DFT results

- a-SiO₂ (4.1 OH/nm²), reaction O-[C2H6ClSi]* + Hf(NMe2)4 → O-Hf(NMe2)3* + [C2H6ClSi]NMe2 (Hf(NMe2)4 = tetrakis(dimethylamido)hafnium) at a full inhibitor layer of dichlorodimethylsilane (bound by SiMe2Cl2 + H* → SiC2H6Cl* + HCl; 2.8 per nm²), simulation cell cross-section 1.45 nm²: rev-vdW-DF2//r2SCAN+rVV10 (remark: not checked against measurements; an unconfirmed saddle; one patch of a glass that a learned potential made; the slab has a lower form) apparent barrier (transition state vs. separated reactants) 2.14 eV, activation barrier from the adsorbed state 2.74 eV